Compound, Space group, Case, Method, Remark, Surface energy [J/m2]
TaNbO5, P21/m, "(010) surface, 9.6 Å film", SCAN, doubtful: it includes the strain energy of another functional's geometry, 0.87
FeRhCu₂, I-4m2, "(1 0 0) slab, 5.5 Å film", HSE06, doubtful: it includes the strain energy of another functional's geometry, 1.83